Calculated properties

Q: What does WC give for As3 P1 Pt2 Rb8 (Cm) (remark: doubtful: it includes the strain energy of another functional's geometry)?
A: The E_mix (ref. Rb4PtAs2 and Rb4PtP2, both R-3m) is -0.405 meV per atom.